Computed values

When ordered GeAl<sub>1.5</sub>Ga<sub>0.5</sub>O<sub>4</sub> (P1, #1) is calculated with MACE-MPA-0 (machine-learned potential), the transverse speed of sound in a polycrystal is 2.991 km/s and the elastic Debye temperature is 404.1 K.
We ran PET-OMAD-S (machine-learned potential) on Ag<sub>4</sub>InSn<sub>3</sub>Sb<sub>4</sub> (Pm, #6) and found that its transverse speed of sound in a polycrystal is 1.115 km/s and its elastic Debye temperature is 132.6 K.
We ran MACE-MPA-0 (machine-learned potential) on ordered ZrCu<sub>2</sub>Si<sub>1.5</sub>Ge<sub>0.5</sub> (Amm2, #38) and found that its transverse speed of sound in a polycrystal is 3.167 km/s and its elastic Debye temperature is 429.7 K.
When Na<sub>2</sub>CdSiSe<sub>2</sub>Te<sub>2</sub> (C2, #5) is calculated with GGA-PBEsol, the transverse speed of sound in a polycrystal is 1.454 km/s and the elastic Debye temperature is 161.4 K.